The initial uptake of tricarbonyl(trimethylenemethane)ruthenium after the inhibitor butanethiol (100 Pa; a full layer wherever it stays) on bare Pt(111) vs. a-SiO2 (4.1 OH/nm²) (precursor at 10 Pa) was studied in transition-state theory on optB88-vdW//r²SCAN+rVV10 (no better than guessing on published processes) (remark: r2SCAN+rVV10 missed its lab check on sticking probabilities; first steps on ideal surfaces, not a film's selectivity; one patch of a glass that a learned potential made; the limits are for a further step that takes 1 s or no time; the reference surface relaxed to a lower form; the slab has a lower form; this approach missed its lab check on selectivity; uptake on Pt(111) may be too low), where its lower bound on log10(r_uptake on Pt(111) / r_uptake on SiO2) at 250 °C equals -29.8, its lower bound on log10(r_uptake on Pt(111) / r_uptake on SiO2) at 350 °C equals -25.1, its upper limit of the common logarithm of the uptake rate on Pt(111) divided by that on SiO2, 250 °C equals -27.6 and its upper limit of the common logarithm of the uptake rate on Pt(111) divided by that on SiO2, 350 °C equals -21.1.